Crystal  Space group  Method  Remark  Energy of mixing from CoPdNi4 and MnPdNi4 in the C2/m structure [meV/atom]
MnCoPd2Ni8  #2  HSEsol  doubtful: it includes the strain energy of another functional's geometry  -16.53